DFT results

Crystal & Symmetry & Case & Method & Surface energy σ [J/m^2] \\
\hline
monoclinic K$_{3}$GaO$_{3}$ & C2/m & (001) facet & r²SCAN & 0.54 \\